## monoclinic hafnia, defect pair of W at the Hf position and La at the Hf position (W_Hf–La_Hf), charge -2, spin 3/2, about C1 symmetry, nucleus: Hf with 7 O at 2.06 to 2.19 Å, 3.2 Å from the atom with the most spin
r²SCAN on HSE06 geometries results
remark: hardly checked against measurements for such a metal; the isotropic part lacks core polarization
¹⁷⁷Hf isotropic hyperfine parameter a_iso: 7.26 MHz
dipolar ¹⁷⁷Hf hyperfine coupling constant T (A∥ = a_iso + 2T): -0.13 MHz

## HfZrO4 (HZO) [Pc, #7], Ta at the Hf position (Ta_Hf), polar orthorhombic phase, Hf and Zr in alternate (001) planes, charge 0, spin 1/2, about C1 symmetry, nucleus: Hf with 7 O at 2.03 to 2.27 Å, 3.77 Å from the atom with the most spin
DD-PBE0 on HSE06 geometries results
remark: hardly checked against measurements for such a metal; the isotropic part lacks core polarization
¹⁷⁷Hf isotropic hyperfine parameter a_iso: 2.18 MHz
dipolar ¹⁷⁷Hf hyperfine coupling constant T (A∥ = a_iso + 2T): 0.36 MHz